Calculations on a (100) slab of bismuth indate (BiInO3) [Pnma, no. 62] (6.1 Å thick film) with GGA-PBEsol yield an ionization potential of 5.7 eV.
With HSE06@PBE, we obtain for a (11-20) surface slab of bismuth antimonide (BiSb) (~9 Å thick, outermost Sb replaced by As) (remark: doubtful: the step to a band edge, which was taken from another method's bands, may not hold here) an ionization potential of 4.7 eV.
Calculations on an isolated sheet of ordered W0.5Mo0.5Se2 [Pmmn, no. 59] (2-layer) with HSE06@PBE yield an ionization potential of 5.2 eV.
With GGA-PBE, we obtain for an isolated sheet of 1T-platinum diselenide [P-3m1, no. 164] (number of layers: 1) an ionization potential of 5.6 eV.
Calculations on GaAl2PAs2 (11-20) [P3m1, no. 156] (7.9 Å thick film) with PBE+D3(BJ) yield an ionization potential of 5.3 eV.
With GGA-PBE, we obtain for a neutral Se-on-Ge antisite in a sheet of GeSe2 (36-atom cell) an ionization potential of 4.9 eV.
With GGA-PBEsol, we obtain for the (11-20) surface of Cd5STe4 [R3m] (4.5 Å film) an ionization potential of 5.5 eV.
Calculations on ordered Sn0.5Ge0.5 (010) [P21/m, no. 11] (6.6-Å-thick slab passivated with hydrogen) with GGA-PBE yield an ionization potential of 4.6 eV.
Calculations on an isolated sheet of GeSb2SeTe3 with DFT-LDA (remark: doubtful) yield an ionization potential of 5.2 eV.
With PW91, we obtain for the (001) surface of alpha-cristobalite SiO2 [P41212] (8.8 Å film) an ionization potential of 7.9 eV. In the lab, SiO2 (amorphous) shows an ionisation energy of 9.4 eV.
Calculations on an isolated sheet of WSeTe [P63mc, no. 186] (2-layer) with rev-vdW-DF2 (remark: doubtful) yield an ionization potential of 5.5 eV.
With r2SCAN+rVV10, we obtain for C2/c ferrous metasilicate clinopyroxene (001) (9.9 Å thick film) an ionization potential of 4.9 eV.